DFT results

r2SCAN meta-GGA run on AgNi5Te8 (No. 216) finished: reflectance (450 nm) = 48 %, reflectance (550 nm) = 52 %, reflectance (633 nm) = 56 %, reflectance (650 nm) = 57 %